{"formula": "tetragonal Al₂MgSe₄", "sg": "P4̄2m, No. 111", "xc": "PET-OMAD-S (machine-learned potential)", "bulk modulus [GPa]": 40}